DFT results

conversion of adsorbed CH3C(CH)CHC(CH3)CH2O and adsorbed oxygen into adsorbed CH3C(C)CHC(CH3)CH2O and adsorbed OH on Ru(10-11) by RPBE//rev-vdW-DF2 (remark: not checked against measurements) -> reaction energy at infinite separation of the adsorbed species 0.15 eV
scission of surface-bound CH3C(CH2)(CH3)N into surface-bound CH3C(CH3)N and CH2 on Mo(321) by rev-vdW-DF2 (remark: not checked against measurements) -> reaction energy at infinite separation of the adsorbed species 0.22 eV